Computed values

gaseous W(O)H2, name: dihydridooxotungsten by ωB97M-V//ωB97X-D3(BJ) (remark: not checked against measurements) → vertical ionization potential 9.56 eV, adiabatic IE 8.44 eV, VEA 1.28 eV
Au2Be [I4/mmm] by LAK (remark: not checked against measurements) → SF, summed over both spins 35.0 Å⁻², average carrier speed at the Fermi level 13.4 ×10⁵ m/s, electronic density of states at the Fermi energy, N(EF) 0.242 states/(eV atom)
gaseous AlEt3, name: triethylaluminium by r2SCAN-D4//ωB97X-D3(BJ) (remark: this method's mean absolute error is over its lab check's limit) → vertical ionization potential 8.45 eV
otherwise hydrogen-covered silicon (110) face, band of the bend of SiH bonded to two Cl and Si (the lower in wavenumber of 2 such; one mode per cell) at the reacting site after the step SiH2Cl2(g) → SiHCl2* + H* (at two bonded surface atoms (bare Si and bare Si)), 1.3 nm² cell by r2SCAN+rVV10 (remark: the product may have lower forms) → vibrational frequency in the harmonic approximation 755 cm⁻¹, harmonic wavenumber after deuteration (H → D) 573 cm⁻¹
Ge(111), with one H on each top Ge atom, after replacing 0.8 H per nm² by I, removal of one surface atom as GeI(g), 1.25 nm² cell by RPBE//r2SCAN+rVV10 (remark: not checked against measurements; an upper bound) → lowest removal energy found among the sites, with any ligands supplied by the surface 3.47 eV
Si in place of Hf at the 180° domain wall on (010) in polar orthorhombic (Pca21) HfO2, with the tetragonal pattern kept and the polar layers in register, charge 0, defect at (0, 0, 0) of the non-polar parent's cell, one defect per 53 Å² of wall by HSE06 on r2SCAN+rVV10 geometries (remark: not checked against measurements; the wall slides freely from some places; the wall is held partway through a step, so it depends on the defects' spacing) → binding energy of the defect to the domain wall, positive for attraction 0.875 eV
α-AlF3(01-12) with one added AlF3 unit, reaction AlBr* + F* + HBr(g) → AlBr2* + HF(g) at the added Al atom (originally bonded to 5 F), 1.92 nm² cell by r2SCAN+rVV10 (remark: not checked against measurements; a state may be metastable) → ΔE_uptake of the ligand 0.48 eV
bare (110) face of molybdenum, reaction GaMe3 → C3H8Ga* + H* (by C-H scission; GaMe3 = trimethylgallium) at a full inhibitor layer of (dimethylamino)trimethylsilane (bound by SiMe3(NMe2) → SiC5H14N* + ½ H2; 2.0 per nm²), 1.54 nm² cell, gas at 10 Pa by transition-state theory on optB88-vdW//r2SCAN+rVV10 (remark: not checked against measurements; from a constrained structure, not a true saddle; other bonds change too; the inhibitors move aside, over an unknown barrier; the top may be a constrained point on the way into the layer; with estimated vibrations) → log10(r_net / s⁻¹) per site at 150 °C, competing reactions neglected -5.5, log10(r_net / s⁻¹) per site at 250 °C, competing reactions neglected -4.4, log10(r_net / s⁻¹) per site at 350 °C, competing reactions neglected -3.7
monoclinic HfO₂, Se_O center, on the O site with 3 Hf neighbours at a mean 2.08 Å, net spin 1 μB at charge +1 and 0 μB at charge 0 by HISS (remark: it has rearranged away from the named sites; one charge is never the lowest (negative U); such barriers missed their lab check, and real ones can be far lower) → height of the crossing point above the initial-state minimum in the configuration coordinate diagram, electron capture at q = +1 1.19 eV, Marcus activation energy for electron capture by the defect in charge state +1 1.69 eV
Mo2N [I41/amd], Au on N's site, rich limits set by the pure elements or spontaneous vacancies, ignoring other compounds by r2SCAN (remark: not checked against measurements; the host's order may not be its lowest; the perfect host can distort, which makes this less sure) → dissolution energy of Au from bulk Au (Mo-rich) 6.88 eV, dissolution energy of Au from bulk Au (N-rich) 6.92 eV
alpha-Al2O3 [R-3c], S on O's site, net spin 0 μB at charge +2 and 1 μB at charge +1 by HISS + one-dimensional multiphonon theory with HSE06 coupling (remark: one charge is never the lowest (negative U); a lower electronic state was found; one vibration describes it poorly; such values missed their lab check badly, and real capture can be far faster) → σp (direct multiphonon, 300 K, q = +1) 6.3e-18 cm²
reaction Co(acac)3* + H* → Co(acac)2* + Hacac* on Si-terminated CoSi2(111), Hacac: acetylacetone (enol), acac: acetylacetonate by RPBE//rev-vdW-DF2 (remark: the path may rise further; only an estimate, as no saddle converged) → activation barrier from reactants adsorbed at infinite separation 0.35 eV